First-principles data

| crystal | symmetry | system | functional | remark | heat of formation [eV atom⁻¹] |
|---|---|---|---|---|---|
| Cs2WO2F4 | C2/m | - | HSE06 | - | -2.60 |
| Ag4Pt5 | #139 | - | r²SCAN+rVV10 | doubtful: it includes the strain energy of another functional's geometry | 0.03 |
| Ta4CrMn | #38 | - | PET-OMat-S (machine-learned potential) | - | -0.04 |
| NaTaOCl4 | #12 | ultrathin sheet, 1 monolayer | r²SCAN+rVV10 | - | -2.03 |